Crystal, Case, Theory, Remark, Layer-resolved density of states at EF for cation layer 1 [per eV per cation], Layer-resolved density of states at EF for cation layer 2 [per eV per cation], Layer-resolved density of states at EF for cation layer 3 [per eV per cation], Layer-resolved density of states at EF for cation layer 4 [per eV per cation], Layer-resolved density of states at EF for cation layer 5 [per eV per cation], Layer-resolved density of states at EF for cation layer 6 [per eV per cation]
wurtzite-type AlN(0001) layer contacted on both sides by grounded NiAl(110) electrodes, "8 cation planes thick, CsCl-type NiAl strained to fit the film, abrupt single-domain model, polarized from bottom to top, with one N moved from the film's outermost layer into the electrode at the top interface, one per 42 Å², neutral cell, planes counted from the interface that the polarization points away from", r2SCAN+rVV10, not checked against measurements; the electrode is strained by up to 6.0%, 0.0041, 0.00046, 5.3e-05, 2.7e-05, 0.00014, 0.0015
wurtzite Al0.67Sc0.33N(0001) film sandwiched between Ti-terminated TiN(111) electrodes under short-circuit conditions, "8 cation planes thick, ordered alloy with zigzag chains of the rarer cation, rock-salt TiN strained to fit the film, abrupt single-domain model, polarized from bottom to top, with one N vacancy in the outermost layer at the top interface, one per 55 Å², neutral cell, planes counted from the interface that the polarization points away from", r2SCAN+rVV10, not checked against measurements; the electrode is strained by up to 5.6%, 0.051, 0.0069, 0.00071, 9.9e-05, 0.00020, 0.00072
Pd(001)/wz-AlN(0001)/Pd(001) heterostructure under short-circuit conditions, "sharp-interface monodomain model, 8 cation planes numbered from tail to head of P, Pd (fcc, Fm-3m) strained to the film's in-plane cell", r2SCAN+rVV10, not checked against measurements, 0.0082, 0.0020, 0.00021, 2.8e-05, 6e-05, 0.00061